Computed values

Q: What does r2SCAN+SOC give for orthorhombic Zr2CoNi3Ge3 (space group No. 38) (+2% biaxial strain in the (001) plane, other dimensions held)?
A: The computed band gap Eg is 0.00 eV.

Task: estimate the r2SCAN+SOC result for cubic SnHg3S4 (space group No. 215) (-1% biaxial strain in the (001) plane).
Answer: mean atomic volume 27.5 A^3/atom

Task: estimate the N12-SX result for trigonal KNiRhCl6 (space group No. 149).
Answer: max. atomic spin moment ms 1.617 Bohr magnetons

Task: estimate the GGA-PBEsol result for tetragonal NiAu5Ag2 (space group No. 139).
Answer: mean atomic volume 16.1 A^3/atom

Task: estimate the r²SCAN result for cubic LuMg2La (space group No. 225).
Answer: mean atomic volume 28.5 A^3/atom

Q: What does GGA-PBEsol give for InAl6P7 (space group R3m) (-1% uniaxial strain along [11-20])?
A: The mean atomic volume is 21.0 A^3/atom.

Task: estimate the r²SCAN result for rhombohedral Ga5P4As (space group No. 166).
Answer: formation energy from the elements -0.04 eV atom⁻¹

Q: What does BLYP give for rhombohedral PbSi7C3Ge5 (space group No. 160) (at 4 GPa)?
A: The density of electronic states g(E) within roughly 0.4 eV on either side of the Fermi level is 0.095 states/eV per atom.

Q: What does HSE06+D3 give for COS (space group R3m)?
A: The B0 is 5 GPa.

Q: What does HSE give for rhombohedral LaCuSO (space group No. 160)?
A: The computed band gap Eg is 3.25 eV.
As measured, LaCuSO (P4/nmm) has an optical gap of 3.1 eV (reflectivity).

Task: estimate the GGA-PBEsol result for monoclinic Ti2WMoC4 (space group No. 12).
Answer: formation energy from the elements -0.53 eV atom⁻¹

Q: What does TM give for orthorhombic TiNbW2Al12 (space group No. 47) (remark: doubtful: it includes the strain energy of another functional's geometry)?
A: The formation energy from the elements is -0.29 eV atom⁻¹.